Calculated properties

r²SCAN+rVV10 run on monoclinic BiGaTe [Pm], at 600 K finished: median group speed of heat-carrying modes in the direction of poorest heat conduction = 0.81 km/s, median τ of heat-carrying phonons along the direction of lowest κ = 23 ps
r²SCAN+U run on trigonal BaNiTeO6 [P312], at 600 K finished: median group speed of heat-carrying modes in the direction of poorest heat conduction = 2.1 km/s, median τ of heat-carrying phonons along the direction of lowest κ = 8.0 ps